Formula; Symmetry; Case; Theory; Remark; Electrical resistivity as a 5 nm thin film at 295 K [μΩ cm]; Electrical resistivity as a 10 nm thin film at 295 K [μΩ cm]; Electrical resistivity as a 20 nm thin film at 295 K [μΩ cm]
LiIr₃; Imm2; J ∥ [100] on (001), single crystal, Fuchs-Sondheimer-type diffuse surfaces with p = 0; r²SCAN + a Boltzmann size-effect model; "not checked against measurements; its bulk resistivity comes from a calculation that missed its lab check"; 11.2; 10.2; 9.57